Calculated properties

crystal & case & functional & remark & d$_{min}$(N_ads-In_surf) [Å] & d$_{min}$(Zr_ads-F_surf) [Å] & maximum adsorption-induced Zr–N bond length change [Å] & maximum adsorption-induced Zr–C bond length change [Å] & maximum adsorption-induced C–N bond length change [Å] \\
\hline
ZrCp(NMe2)3 adsorbed on fluorinated bixbyite In2O3(111), with 3.4 bridging F per nm² & coverage 0.56 per nm², intact & r²SCAN+rVV10 & a bond of the surface opens & 2.34 & 2.13 & 0.257 & -0.070 & 0.041 \\